We ran ωB97M-V//ωB97X-D3(BJ) on the gas-phase reaction SiCl$_{2}$(CH$_{3}$)(N(CH$_{3}$)$_{2}$) + HCl → SiCl$_{3}$N(CH$_{3}$)$_{2}$ + CH$_{4}$ and found that its Eckart tunneling factor at the highest transition state (100 °C) is 1.2, its Eckart tunneling factor at the highest transition state (200 °C) is 1.1, its Eckart tunneling factor at the highest transition state (300 °C) is 1.1 and its Eckart tunneling factor at the highest transition state (400 °C) is 1.
When Pd on Sn's site in rutile SnO2 (P42/mnm) (net spin 0 μB at charge 0 and 1 μB at charge -1) is calculated with r2SCAN + one-dimensional multiphonon theory with HSE06 coupling (remark: one charge would lose its carrier to a band; such values missed their lab check badly, and real capture can be far faster), the direct multiphonon capture cross-section at 300 K (electron capture at charge 0) is 1.2e-23 cm².
We ran ωB97M-V/C-PCM//B3LYP-D4 on the aqueous cleavage of the Si-Ge bond of SiH2(GeH3)-GeH3 (a cluster model of SiGe) by HF (no further explicit waters, etchant at 1 mol/L, direct path with no adduct) (remark: this method missed its lab check; ωB97M-V's barriers for Ge and SiGe are far above those from measured etch rates) and found that its Gibbs energy barrier at 25 °C (largest rise from the reactants or any minimum reached first) is 199.8 kJ/mol and its log10 of the Eyring rate per bond in s⁻¹ (25 °C, 1 mol/L of etchant) is -22.2.
We ran DFT-PBEsol on In randomly substituted for Ru in cubic AlRu (Pm-3m) (defect-to-lattice-site ratio 2.8:100, corresponding to 6% of the ruthenium positions) and found that its root-mean-square displacement of the atoms from their lattice sites is 0.11 Å and its largest principal strain against the perfect crystal at equal volume (in any cell, uncertain by up to 2 points) is 0.3 %.
We ran r2SCAN+rVV10 on the band of the bend of OH bonded to Si (the lower in wavenumber of 2 such; one mode per cell) at the reacting site after the step O-H* + SiMe3(NC4H8) → O-SiMe2(NC4H8)* + CH4 on hydroxylated α-cristobalite SiO$_{2}$(101) (single silanols, 4.9 OH/nm²) (lateral cell size 1.6 nm²) (remark: not checked against measurements; the product may have lower forms) and found that its infrared intensity (per cell, field normal to the surface) is 9.2 km/mol.
We ran LAK ΔSCF on r2SCAN geometries on an In atom (neighbours O at 2.08, 2.16, 2.17, 2.23 and 2.27 Å; nearest metal Ga at 2.93 Å; 3.03 Å from the defect) at an O vacancy (charge +2; the missing O was bonded to 1 In, 1 Ga and 1 Zn; nearest metals Ga at 1.9 Å, Zn at 2.1 Å, In at 3.0 Å, In at 3.1 Å and In at 3.4 Å) in amorphous In-Ga-Zn oxide (In:Ga:Zn = 1:2:1) (remark: not checked against measurements; a learned potential made the glass; the structure isn't a minimum in HSE06; includes a lasting rearrangement of the glass; without the cell's charged background, about 0.2 eV higher per unit of positive charge) and found that its core-level In 3d binding-energy shift (relative to its element's mean in the defect-free film) is 1.10 eV.
We ran rev-vdW-DF2//r2SCAN+rVV10 on the reaction OH* + N2H4 → NHNH2* + H2O (surface group's replacement) on hydroxylated wurtzite ZnO(0001), with 5.6 bridging OH per nm² (1.08 nm² cell) (remark: not checked against measurements; the polar slab has an unscreened field; the product isn't quite the equation's) and found that its transition-state energy (relative to the separated reactants) is -1.22 eV and its reverse barrier (from the adsorbed products) is 0.06 eV.
When a C atom (bonded to 3 H and C; one of 2 alike) of intact adsorbed AlMe2(OiPr) on β-Si3N4(0001) with 6.0 OH and 6.0 NH per nm² (coverage 0.67 per nm²) is calculated with PBEsol ΔSCF on r2SCAN+rVV10 geometries (remark: its lab check passed, but had no case like this; the surface is metastable, as it has a lower form), the core-level C 1s binding energy (from the vacuum level of the adsorbate-free surface, calibrated to one measured line) is 289.96 eV.
We ran harmonic transition-state theory on r2SCAN+rVV10//rev-vdW-DF2 on the reaction HCl* → Cl* + H* on Si-terminated tetragonal WSi2(112) precovered with 7.2 N per nm² (1.24 nm² cell) (remark: the same calculation in rev-vdW-DF2 missed its lab check on clean surfaces' barriers; the surface itself rearranges; the saddle has no imaginary mode on a rigid slab) and found that its log10 of the backward rate constant in s⁻¹ (300 °C, per site at unit coverages) is -5.5.
When Si$_{2}$H$_{6}$(a) → SiH$_{3}$SiH$_{2}$(a) + H(a) on Ir(211) precovered with 1.6 hexafluoroacetylacetonato ligands/nm² (1.82 nm² cell, hfac: hexafluoroacetylacetonate) is calculated with harmonic transition-state theory on r2SCAN+rVV10//rev-vdW-DF2 (remark: the same calculation in rev-vdW-DF2 missed its lab check on clean surfaces' barriers; a bond is so stretched that an adsorbate may be little more than its pieces), the log10 of the backward rate constant in s⁻¹ (300 °C, per site at unit coverages) is -15.6.
We ran LC-ωPBE-D3(BJ)/SMD//B3LYP-D4 on the aqueous SiH$_{2}$(SiH$_{3}$)–Br + F⁻ reaction (Si–Br scission, cluster model of Si after halogen etching) (1 M etchant, 3 more waters treated explicitly, associative channel) (remark: this method missed its lab check; no saddle was found, so a constrained structure stands in for it) and found that its Gibbs energy of the second transition state relative to the separated reactants (Si-Br breaks, 25 °C) is -21.4 kJ/mol.
We ran r2SCAN ΔSCF on r2SCAN+rVV10 geometries on a C atom (bonded to 2 F, and to 3 Mo of the surface) of intact adsorbed CF2 on bare Mo(110) slab (surface concentration Γ = 0.89 nm⁻²) (remark: not checked against measurements; at best metastable, as a reacted form is lower) and found that its core-level C 1s binding-energy shift (relative to C bonded to 2 F in gaseous CF2, after adding the adsorbate-free surface's work function) is -6.96 eV, its initial-state part of the C 1s shift (relative to C bonded to 2 F in gaseous CF2, after adding the adsorbate-free surface's work function) is -0.91 eV and its final-state (screening) part of the C 1s shift (relative to C bonded to 2 F in gaseous CF2, after adding the adsorbate-free surface's work function) is -6.05 eV.
When substitutional carbon (C_O) near the interface in an amorphous HfO$_{2}$-on-InGa$_{3}$Zn$_{2}$O$_{8}$ stack, both layers amorphous (0.1 Å from interface 1 on the amorphous HfO$_{2}$ side) is calculated with HISS (remark: one site in one model; a metastable level in HSE06; includes a wider rearrangement of the stack; its depth differs with its charge; the same calculation in HSE06 missed its lab check), the transition level above valence band of amorphous InGa3Zn2O8 (+3/+2) is 3.08 eV.
We ran PBE0-D3(BJ)/SMD//B3LYP-D4 with no outer waters on the reaction [Ti(H$_{2}$O)$_{6}$]³⁺ + H$_{3}$SiO$_{4}$⁻ ⇌ [Ti(H$_{3}$SiO$_{4}$)(H$_{2}$O)$_{5}$]²⁺ + H$_{2}$O in aqueous solution (ligand, in any protonation state: silicate) (remark: the same calculation in ωB97M-V/SMD missed its lab check; the method's mean absolute error on like measurements is 10.0 log units) and found that its log10 of the binding constant at 25 °C is 23.6.
We ran DFT-r2SCAN on a Zn atom (bonded to 5 O; 3.98 Å from the defect) at an O vacancy (charge 0; the missing O was bonded to 2 In and 2 Zn; nearest metals Zn at 1.5 Å, In at 1.9 Å, In at 2.0 Å, Zn at 2.9 Å and Zn at 3.5 Å) in non-crystalline In–Ga–Zn oxide with [In]:[Ga]:[Zn] = 5:1:3 (remark: not checked against measurements; a learned potential made the glass; the structure isn't a minimum in HSE06; with the core hole its sign may differ) and found that its initial-state Zn 1s binding-energy shift (relative to its element's mean in the defect-free film) is -0.26 eV and its initial-state Zn 1s binding-energy shift (relative to the same atom without the defect) is 0.00 eV.
We ran RPBE//r2SCAN+rVV10 on the etch step (*Ge)3GeH + MeOH(g) → (*Ge)3Ge(OCH3) + H2(g) (MeOH replacing H) on H-terminated Ge(111) (one H per surface Ge atom) (periodic slab with a lateral area of 1.25 nm²) (remark: not checked against measurements) and found that its adsorption energy before reaction (negative if bound) is 0.16 eV, its reaction energy (from the separated reactants to the separated products) is 0.18 eV, its reaction energy (from the separated reactants to the adsorbed products, before desorption) is 0.19 eV and its desorption energy of the gaseous product is -0.01 eV.
When Hf on Al's site next to Li on Al's site in wurtzite AlN (P63mc) (charge +1, spin 1, about Cs symmetry, nucleus: Al with 4 N at 1.87 to 1.89 Å, 1.89 Å from the atom with the most spin, mean of 2 alike, the lower in isotropic coupling's size of 2 such) is calculated with DFT-HSE06, the quadrupole coupling eQVzz/h of ²⁷Al is 3.90 MHz, the field-gradient asymmetry η is 0.74, the net spin on the atom (in its Voronoi cell) is -0.002 electrons, the net s spin on the atom (in its PAW sphere) is -0.003 electrons, the net p spin on the atom (in its PAW sphere) is -0.005 electrons and the net d spin on the atom (in its PAW sphere) is 0.004 electrons.
When the reaction SiH2Cl2* → SiH2Cl* + Cl* on Si-terminated NiSi2(111) precovered with 1.7 PF3 per nm² (1.15 nm² cell) is calculated with RPBE//rev-vdW-DF2 (remark: any barrier to entering the layer is left out; only an estimate, as no saddle converged), the energy of the transition state relative to the gas-phase reactant is 0.95 eV.
When vacancy-compensated Eu-doped Pca2₁ HfO$_{2}$, Eu on 12.5% of cation sites and vacancies on 3.12% of O sites (stress-free, one Hf$_{28}$Eu$_{4}$O$_{62}$ SQS, homogeneous ferroelectric reversal along the tetragonal-mediated path) is calculated with HSE06 on r2SCAN+rVV10 geometries (remark: not checked against measurements; the tetragonal structure is distorted; the reversed state isn't stable), the barrier to reach the tetragonal phase is 41.6 meV per formula unit.
We ran DFT-r2SCAN on an O atom (bonded to 2 Ga and 2 Zn; to 2 Ga and 1 Zn without the defect; 2.68 Å from the defect) at an O vacancy holding two H (charge +2; as one H on metal and a hydroxyl; the missing O was bonded to 2 Ga and 1 Zn; nearest metals Zn at 1.7 Å, Ga at 1.8 Å, Ga at 3.0 Å, Ga at 3.1 Å and Ga at 3.6 Å) in amorphous gallium zinc oxide with an atomic Ga:Zn ratio of 1:1 (remark: not checked against measurements; a learned potential made the glass; includes a lasting rearrangement of the glass; without the cell's charged background, about 0.2 eV higher per unit of positive charge; with the core hole its sign may differ) and found that its initial-state O 1s binding-energy shift (relative to its element's mean in the defect-free film) is 0.89 eV and its initial-state O 1s binding-energy shift (relative to the same atom without the defect) is 1.15 eV.
We ran LAK on r2SCAN geometries on an O atom (bonded to 1 In, 1 Ga and 2 Zn; 2.88 Å from the defect) at an O vacancy (charge +2; the missing O was bonded to 2 Ga and 1 Zn; nearest metals Ga at 1.9 Å, Zn at 2.1 Å, Ga at 2.6 Å, Ga at 3.2 Å and Zn at 3.3 Å) in amorphous In-Ga-Zn oxide (In:Ga:Zn = 1:3:2) (remark: such values missed their lab check; a learned potential made the glass) and found that its quadrupole coupling C_Q of ¹⁷O is 2.51 MHz.
When the lithium-hydrogen pair (Li$_{Ga}$–H$_{i}$) in beta-Ga$_{2}$O$_{3}$ (C2/m) (charge +1, spin 1, on the Ga site with 4 O at a mean 1.84 Å, about Cs symmetry, nucleus: Ga with 4 O at 1.82 to 1.89 Å, 1.89 Å from the atom with the most spin, mean of 2 alike) is calculated with DFT-HSE06 (remark: the isotropic part lacks core polarization), the principal ⁶⁹Ga hyperfine value (smallest in size) is -37.1 MHz, the principal ⁶⁹Ga hyperfine value (middle in size) is -38.6 MHz and the principal ⁶⁹Ga hyperfine value (largest in size) is -39.4 MHz.
We ran r2SCAN ΔSCF on r2SCAN+rVV10 geometries on a surface Ta atom (bonded to 5 N, and to N of the adsorbate; 0.6 Å below the adsorbate-free surface's top heavy atom; one of 2 alike) beside intact adsorbed SiH2(NEt2)2 on bare cubic TaN(100), distorted (coverage 0.65 per nm²) (remark: its lab check passed, but had no case like this; the thin slab distorts; the surface is metastable, as it has a lower form; the slab is probably too thin, so it may be 0.4 eV off; its calibration, in a metal, may not carry over) and found that its core-level Ta 4f7/2 binding energy (from the Fermi level, calibrated to one measured line) is 23.83 eV.
We ran DFT-r2SCAN on S substituting for Si at the (211) twin boundary in C11b MoSi2 (substituting for Si 1.2 Å from the boundary plane, one solute atom per 0.85 nm²) (remark: not checked against measurements) and found that its segregation energy from a substitutional site in bulk MoSi2 (negative if bound) is -1.05 eV.
We ran LAK on r2SCAN geometries on crystalline germanium (Fd-3m) with 3.4×10²⁰ cm⁻³ of lead impurities occupying 0.781% of the lattice sites (periodic dopants in charge state q = 0, undoped lattice parameters from r2SCAN, w/o SOC, CB edge taken as E$_{c}$(L)) (remark: not checked against measurements) and found that its band velocity relative to the undoped band's (corrected for the array's band folding, conduction band, at the level that one electron per dopant would reach) is 1, its spectral weight kept by the unfolded band (conduction band, at the level that one electron per dopant would reach) is 99 %, its share of the band on Pb (conduction band, at the level that one electron per dopant would reach) is 0.6 % and its share of the band on the replaced atom before doping (conduction band, at the level that one electron per dopant would reach) is 0.8 %.
When the saddle point for the gas-phase TaCl$_{5}$ + CH$_{3}$CH$_{2}$OH → Ta(CH$_{3}$CH$_{2}$O)Cl$_{4}$ + HCl protonolysis reaction (on the singlet potential energy surface) is calculated with ωB97X-D3(BJ), the magnitude of the imaginary frequency is 687 cm-1 and the total Hirshfeld charge on the first reactant's atoms is -0.06 e.
We ran DFT-HSE06 on a N3≡Ga• dangling bond near the SiO$_{2}$/Al$_{0.25}$Ga$_{0.75}$N polar-face interfaces (0.6 Å into the Al0.25Ga0.75N from interface 1, the metal face, (0001), of Al0.25Ga0.75N against SiO2, total charge 0, reaction: among the atoms of Ga• + H2O, a step that breaks Ga-O and O-H and forms Al-O, Ga-H, Ga-O and Ga-O) (remark: one path at one site in one model; an end point may not be fully relaxed; may include a change elsewhere in the stack; the end is hardly a minimum; the reactants have a lower arrangement; the products have a lower arrangement; not checked against measurements) and found that its reaction energy (final less initial state) is 1.80 eV.
When a hafnium atom occupying a bismuth lattice site (Hf$_{Bi}$) in rhombohedral Bi$_{2}$Te$_{3}$ is calculated with DD-RSH-CAM, the distance from the Hf atom to its nearest neighbour, Te (charge +1) is 2.91 Å and the displacement of the Hf atom from the lattice site (charge +1) is 0.24 Å.
We ran RPBE-D3//r2SCAN+rVV10 on MoO$_{2}$Cl$_{2}$ on the fully C–H terminated 4H-SiC(000-1) surface (molecular adsorption, coverage 1.02 nm⁻²) (remark: not checked against measurements; the gap nearly closes, so it's sensitive to the cell and method) and found that its adsorption energy (negative if bound) is -0.49 eV.
We ran r2SCAN+rVV10//rev-vdW-DF2 on the reaction Ru(PhEt)(chd)* → Ru(chd)* + PhEt* on Ru(10-15) precovered with 5.9 O per nm² (1.69 nm² cell, PhEt: ethylbenzene, chd: 1,3-cyclohexadiene) (remark: the same calculation in rev-vdW-DF2 missed its lab check on clean surfaces' barriers; the layer rearranges into a higher form than its reference, and a lower one may exist; the search may have missed a lower arrangement of the layer) and found that its energy of the transition state relative to the gas-phase reactant is -3.71 eV.
When Si$_{2}$H$_{6}$ adsorbed on Rh(111) precovered with 2.5 Me-amd per nm² (1.57 nm² cell, Me-amd: N,N'-dimethylacetamidinate) is calculated with optB88-vdW//rev-vdW-DF2 (remark: the same calculation in rev-vdW-DF2 missed its lab check on clean surfaces; it may split as it lands), the adsorption energy (negative if bound) is -0.38 eV.
We ran DD-PBE0 on r2SCAN geometries on an extra Ta atom in hydrogenated amorphous silicon carbonitride (SiCN:H) with 39% H (charge 0, mean over cells' lowest sites) (remark: not checked against measurements; the glass is a bond-switching model) and found that its solution energy (against a free Ta atom) is -5.25 eV.